DFT results

compound	space group	theory	formation energy [eV/atom]
CsMg2Hg2As3	Pmmm, no. 47	r2SCAN	-0.47